Simulation summary

Task: estimate the HSE result for an O vacancy with 2 N in place of 2 O beside it near the interface of amorphous Al2O3 on bixbyite In2O3(001) (0.1 Å into the a-Al<sub>2</sub>O<sub>3</sub> from interface 1) (remark: one site in one model; a metastable level; includes a wider rearrangement of the stack; this method missed its lab check).
Answer: transition level above valence band of bixbyite In2O3 (+2/+1) 1.88 eV and transition level above valence band of bixbyite In2O3 (+1/0) 1.56 eV